DFT results

[DFT (r2SCAN)] orthorhombic Sr2ErGaS5 [Cmc2_1, orthorhombic]: VB1–VB2 splitting = 0.00 eV
[DFT (r2SCAN)] LaAl4 [I4/mmm] (remark: metallic, and in good metals electrons carry most of the heat): electronic thermal conductivity κ_e at 300 K estimated using the Wiedemann-Franz law = 31 W/mK, K/G = 2.51, v_l = 5.38 km s⁻¹, transverse elastic wave velocity v_t = 2.74 km s⁻¹, v_m = 3.07 km s⁻¹, Debye temperature T_D = 330 K, minimum phonon thermal conductivity = 0.79 W/mK